BaSn3S4 (barium tin sulfide) (P21/c) by HSE → theoretical band gap Eg 1.56 eV
Sr2P2Se6 (P21/c) by r²SCAN → theoretical band gap Eg 2.61 eV
ThTaN3 (thorium tantalum nitride) (Pnma) by HSE → theoretical band gap Eg 1.53 eV
Ca4Ta2O9 (calcium tantalum oxide) (P-3c1) by r²SCANh → theoretical band gap Eg 6.01 eV